Calculations on MgIn2Ti(BO3)4 in R-3 with HSE06 yield a theoretical electronic band gap of 3.46 eV.
With r²SCAN, we obtain for ClGeHSi in P3m1 a theoretical electronic band gap of 1.90 eV.
With r²SCANh, we obtain for CuMg₃₁N₃₂NbTi₇ in P1 a theoretical electronic band gap of 1.81 eV.
Calculations on CdLiS₃Sc in R3̄m with HSE06 yield a theoretical electronic band gap of 0.00 eV.